First-principles data

| crystal | case | functional | remark | result |
|---|---|---|---|---|
| cubic zinc-blende Al0.67Sc0.33N with 8.33% of the cations substituted by Lu | σ = 0, single SQS configuration, Al28Sc16Lu4N48 | DFT-LDA | the same calculation in HSE06 missed its lab check | calculated band gap (counting any defect levels) 2.56 eV |
| rutile-type TiO2 with 1 Zn and 2 Ta substituted on the Ti sublattice per 8-formula-unit cell | zero-stress geometry, most favorable configuration found, SG Imm2 | HSE06 on r²SCAN+rVV10 geometries | not checked against measurements | calculated band gap 3.64 eV |
| wurtzite AlN with Gd on 33.3% of the cation sites | (0001) film at -2% biaxial strain, one quasi-random Al32Gd16N48 cell | HSE06 on r²SCAN+rVV10 geometries | this method missed its lab check; 4f levels left out | calculated band gap (counting any defect levels) 3.76 eV |
| wurtzite AlN with Zn on 8.33% of the cation sites and Ti on 8.33% of the cation sites | (0001) film at +1% biaxial strain, one quasi-random Al40Zn4Ti4N48 cell | HSE06 on r²SCAN+rVV10 geometries | this method missed its lab check | calculated band gap (counting any defect levels) 2.94 eV |
| AlN:Mg,Mo (25 and 8.33 cat%, respectively), layered hexagonal structure with the layers fixed flat | σ = 0, single SQS configuration, Al32Mg12Mo4N48 | GGA-PBEsol | the same calculation in HSE06 missed its lab check; a structure wasn't relaxed in its final electronic state; a structure has almost no gap, so the k-mesh may be too coarse | calculated band gap (counting any defect levels) 0.00 eV |
| perovskite SrTiO3 with 1 Mg for Ti and 2 Nb for Ti in 8 formula units | lowest arrangement found, stress-free, space group P1 | DD-PBE0 on r²SCAN+rVV10 geometries | not checked against measurements; its symmetry isn't settled | calculated band gap 3.56 eV |
| monoclinic (P21/c) ZrO2 with Ba on 6.25% of the cation sites and compensating vacancies on 3.12% of the O sites | clamped to the polar phase's (001) plane at 0% biaxial strain, in its own lowest orientation, one quasi-random Zr30Ba2O62 cell | r²SCAN | not checked against measurements | calculated band gap (counting any defect levels) 4.22 eV |
| monoclinic (P21/c) HfO2 with N on 9.38% of the anion sites and compensating vacancies on 4.69% of the O sites | stress-free, Hf32O55N6 cell | GGA-PBEsol | not checked against measurements | calculated band gap (counting any defect levels) 3.33 eV |
| rutile TiO2 with 4 Ta_Ti + 1 V_Ti per 16 f.u. | minimum-energy configuration among those examined, symmetry F222, at zero applied stress | HSE06 on r²SCAN+rVV10 geometries | not checked against measurements; the rutile cell can't hold a distortion that may lower it | calculated band gap 3.38 eV |
| yttrium-doped ZrO2 in the polar Pca2_1 phase, Y on 6.25% of cation sites with compensating V_O on 1.56% of O sites | film constrained in plane to the (001) net of the polar phase, biaxially strained by +2%, own lowest-energy orientation, alloy modeled by one Zr30Y2O63 SQS | HSE06 on r²SCAN+rVV10 geometries | not checked against measurements | calculated band gap (counting any defect levels) 4.88 eV |
| 180° polarization domain wall on (11-20) in wurtzite-structure BeO | armchair IDB, +4% biaxial strain in the c-plane | HSE06 on r²SCAN+rVV10 geometries | not checked against measurements; small changes of the gap are unreliable | calculated band gap (of a single domain, on the supercell's k-mesh) 8.78 eV; calculated band gap (with the walls, on the supercell's k-mesh) 8.69 eV; valence band edge relative to a single domain's 0.06 eV; conduction band edge relative to a single domain's -0.03 eV |
| HfO2, polar orthorhombic phase (Pca21) | (011) film under -2% biaxial strain, lowest of the unconstrained polarization-reversal paths found, 32 f.u. reversed | HSE06 on r²SCAN+rVV10 geometries | - | calculated band gap (at the transition state) 6.18 eV |
| polar orthorhombic (Pca21) ZrO2 with Si on 6.25% of the cation sites | clamped to the polar phase's (001) plane at +1% biaxial strain, in its own lowest orientation, one quasi-random Zr30Si2O64 cell | DFT-LDA | not checked against measurements; the best-oriented polar phase is strongly distorted | calculated band gap (counting any defect levels) 3.76 eV |
| rutile TiO2 with 2 Al for Ti and 2 Ta for Ti in 8 formula units | lowest arrangement found, stress-free, space group Imma | DFT-LDA | not checked against measurements | calculated band gap 2.03 eV |
| polar orthorhombic (Pca21) Hf0.5Zr0.5O2 with Ca on 3.12% of the cation sites and compensating vacancies on 1.56% of the O sites | (111) film at +2% biaxial strain, one quasi-random Zr16Hf15CaO63 cell | GGA-PBEsol | not checked against measurements | calculated band gap (counting any defect levels) 3.55 eV |
| SrTiO3 (perovskite, 8 f.u. cell, 4 La in place of Sr, 4 Ga in place of Ti) | one SQS realization, zero-stress geometry, s.g. P1 | r²SCAN+rVV10 | not checked against measurements | calculated band gap 2.91 eV |
| Hf0.5Zr0.5O2 in the monoclinic P21/c phase with cation-site fractions of 6.25% Y and 3.12% Ce and a compensating O-site vacancy fraction of 1.56% | σ = 0, single SQS configuration, Zr15Hf14Y2CeO63 | HSE06 on r²SCAN+rVV10 geometries | not checked against measurements | calculated band gap (counting any defect levels) 3.80 eV |
| Hf-substituted perovskite BaTiO3 (1 Hf on Ti sites per 8 formula units) | R3m structure at its equilibrium lattice parameters | DD-PBE0 on r²SCAN+rVV10 geometries | not checked against measurements | calculated band gap 4.06 eV |
| Janus MoSSe (Se-Mo-S from bottom to top) on monolayer WSe2 with AbA CaC stacking | stacking listed bottom to top, anions in uppercase, layers strained to a common in-plane lattice constant | rev-vdW-DF2 | not checked against measurements | calculated band gap 1.25 eV |
| 180° domain wall on the (100) plane of Pca2_1 ZrO2 | with the tetragonal pattern reversed and the polar layers in register | HSE06 on r²SCAN+rVV10 geometries | not checked against measurements | calculated band gap (of a single domain, on the supercell's k-mesh) 5.52 eV; calculated band gap (with the walls, on the supercell's k-mesh) 5.28 eV; valence band edge relative to a single domain's 0.15 eV; conduction band edge relative to a single domain's -0.09 eV |
| perovskite BaTiO3 with 6 Ca for Ba in 8 formula units | one quasi-random cell, stress-free, space group P42mc | HSE06 on r²SCAN+rVV10 geometries | not checked against measurements | calculated band gap 3.73 eV |
| an SnS-type monolayer of GeS | at +1% biaxial strain, relaxed from a polar start | DFT-LDA | not checked against measurements | calculated band gap 1.33 eV |
| polar Pca2₁ phase of HfO2 with 12.5 cat.% Sc and 12.5 cat.% Ta | stress-free, one Hf24Sc4Ta4O64 SQS, homogeneous ferroelectric reversal, oxygen shifting across the cation planes via the Pbcm phase | HSE06 on r²SCAN+rVV10 geometries | - | calculated band gap (at the transition state) 5.08 eV |
| P42/nmc HfO2 containing 6.25 cation% Si and non-compensating O vacancies on 1.56% of the O sublattice | σ = 0, single SQS configuration, Hf30Si2O63 | HSE06 on r²SCAN+rVV10 geometries | not checked against measurements; the tetragonal cell is distorted, and is tetragonal only on average | calculated band gap (counting any defect levels) 2.53 eV |